DFT results

CuCoNi$_{2}$ (F$\bar{4}$3m) by r²SCAN => total magnetic moment per atom 0.7 Bohr magnetons per atom
Na3CuV3O8 (P-1) by PBE+U => total magnetic moment per atom 0.3 Bohr magnetons per atom
Ni$_{20}$B$_{6}$Sn$_{3}$ (Fm$\bar{3}$m), -1.5% uniaxial strain parallel to [111] by r²SCAN (remark: doubtful) => total magnetic moment per atom 0.0 Bohr magnetons per atom
Fe$_{2}$CoNi (P4/mmm), at 7.5 GPa by SCAN => total magnetic moment per atom 2.1 Bohr magnetons per atom
NaCrSiO$_{4}$ (P2$_{1}$3) by r²SCAN => total magnetic moment per atom 0.4 Bohr magnetons per atom
Co (Fm-3m), spins ferromagnetic by RPBE => total magnetic moment per atom 1.7 Bohr magnetons per atom; vs experiment: Co (fcc, Fm-3m): saturation moment per atom 1.753 μB (0 K)
MnNb2O6 (P42/mnm) by r²SCAN => total magnetic moment per atom 0.6 Bohr magnetons per atom
VS2, sheet, -0.75% uniaxial strain along a shortest lattice vector by GGA-PBEsol => total magnetic moment per atom 0.3 Bohr magnetons per atom
MnNiP (P-62m) by RPBE => total magnetic moment per atom 0.7 Bohr magnetons per atom
CaZnMnO$_{4}$ (I4mm) by mBJ => total magnetic moment per atom 0.0 Bohr magnetons per atom
CrVO$_{3}$ (R3), keeping the TiVO$_{3}$ lattice by PBE+rVV10L => total magnetic moment per atom 0.5 Bohr magnetons per atom
NdGeSi (Imma) by r²SCAN => total magnetic moment per atom 1.2 Bohr magnetons per atom
Mn$_{2}$AlB$_{2}$ MAB phase (Cmmm), +2.4% uniaxial strain parallel to [100] by r²SCAN => total magnetic moment per atom 0.8 Bohr magnetons per atom
VSe$_{2}$, 2D sheet by GGA-PBEsol (remark: doubtful) => total magnetic moment per atom 0.2 Bohr magnetons per atom
MoCo$_{2}$ (Fd$\bar{3}$m), keeping the NbCo$_{2}$ lattice by LDA => total magnetic moment per atom 0.3 Bohr magnetons per atom
full-Heusler VFe$_{2}$Sn by GGA-PBE (remark: not the ground state; doubtful) => total magnetic moment per atom 0.2 Bohr magnetons per atom